DFT results

Task: estimate the ωB97X-D3(BJ) result for gaseous Se(NHMe)(NEtMe) (name: (ethylmethylamido)(methylamido)selenium).
Answer: stockholder (Hirshfeld) charge on Se 0.14 e, HPA charge on the methylamido ligand -0.06 e and net charge on the NEtMe moiety from Hirshfeld population analysis -0.08 e